Computed values

With transition-state theory on PBEsol with r2SCAN+rVV10's prefactor, we obtain for an isolated Mn adatom at a close-packed step edge of Cu(100) (remark: the same calculation in r2SCAN+rVV10 missed its lab check on barriers) an intralayer hop rate per path on the terrace, 25 °C of 7000 s⁻¹, an intralayer hop rate per path on the terrace, 100 °C of 390000 s⁻¹, an intralayer hop rate per path on the terrace, 250 °C of 3.8e+07 s⁻¹ and an intralayer hop rate per path on the terrace, 400 °C of 4.8e+08 s⁻¹.
With transition-state theory on r2SCAN+rVV10, we obtain for a lone iridium adatom at an A step on Ir(111) whose edge has tin in every second site (remark: this method missed its lab check on barriers; the adatom is metastable, as it's lower once it enters or rearranges the surface; the added element's arrangement is assumed) an intralayer hop rate per path on the terrace, 25 °C of 8e+06 s⁻¹, an intralayer hop rate per path on the terrace, 100 °C of 1e+08 s⁻¹, an intralayer hop rate per path on the terrace, 250 °C of 1.8e+09 s⁻¹ and an intralayer hop rate per path on the terrace, 400 °C of 8.7e+09 s⁻¹.
Calculations on a single Rh adatom at a B-type step on Rh(111) with 50% Sn in the edge row, at every other site with transition-state theory on r2SCAN+rVV10 with PBEsol's prefactor (remark: this method missed its lab check on barriers; the adatom is metastable, as it's lower once it enters or rearranges the surface; the slab's magnetism may be an artefact; the added element's arrangement is assumed) yield an intralayer hop rate per path on the terrace, 25 °C of 1.5e+09 s⁻¹, an intralayer hop rate per path on the terrace, 100 °C of 6.6e+09 s⁻¹, an intralayer hop rate per path on the terrace, 250 °C of 3.5e+10 s⁻¹ and an intralayer hop rate per path on the terrace, 400 °C of 8.7e+10 s⁻¹.